We ran r2SCAN on Zr₂Sn (I4/mcm, No. 140) and found that its lattice constant a is 6.939 angstrom, its cell parameter along the c axis is 5.709 angstrom, its volumetric mass density is 7.276 g cm⁻³, its average nearest-neighbor distance ⟨dNN⟩ is 2.910 angstrom and its min. internuclear distance is 2.855 angstrom. When the (10-11) surface of Sc₃Zr₂N₄ (R-3m, No. 166) (slab thickness = 11.0 Å) is calculated with LDA, the calculated band gap Eg is 0.00 eV. We ran SCAN on neutral Cd_Sn (site 2 of 2) in CdSnSe₂ (P-1, No. 2) (24-atom simulation cell, with respect to the elemental phases) (remark: doubtful: it includes the strain energy of another functional's geometry) and found that its formation energy E_f is -0.42 eV. We ran PBEsol on a film, in (10-10) orientation, of Fe₃Ga (about 13 Å thick, with cobalt in place of the outermost iron) and found that its average nearest-neighbor distance ⟨dNN⟩ is 2.444 angstrom, its thickness d from the bottommost to the topmost atom is 11.81 angstrom and its distance from a substituent to the closest unsubstituted atom of the slab is 2.339 angstrom. We ran PBEsol on Nb3V3GeSi2 (P-62m) and found that its V/N is 14.7 Å^3/atom. We ran vdW-DF-cx on the (11-20) surface of Co₂NiCu₃ (P3m1, No. 156) (slab thickness = 3.7 Å) and found that its total magnetic moment per atom is 0.70 μ_B/atom. We ran optB88-vdW on Y_Hf in HfSe₃ (hafnium triselenide) (P2₁/m, No. 11) (substitution level 1/8) (remark: doubtful: it includes the strain energy of another functional's geometry) and found that its energy of substitution is -0.23 eV. We ran TASK on Ti₂MnSe₃S₃ (Cm, No. 8) and found that its N(E) within ~0.4 eV of EF is 0.185 states/eV per atom, its spin polarization near the Fermi level is 70.12 % and its maximum atom-resolved spin moment is 3.578 μB.